Crystal, System, Theory, Remark, "B 1s core-level binding energy (CLBE, from the surface's pre-adsorption vacuum level, aligned to one measured peak) [eV]"
bare monoclinic HfO2(-111), "B atom (bonded to 3 F, and to O of the surface) of intact adsorbed BF3, coverage 0.76 per nm²", HSE06 ΔSCF on r2SCAN+rVV10 geometries, "its lab check passed, but had no case like this", 199.17
bare GaN(10-10), "B atom (bonded to 3 F, and to N of the surface) of intact adsorbed BF3, coverage 1.01 per nm²", PBEsol ΔSCF on r2SCAN+rVV10 geometries, "its lab check passed, but had no case like this; partly dissociated, with a bond stretched by over 18%", 198.25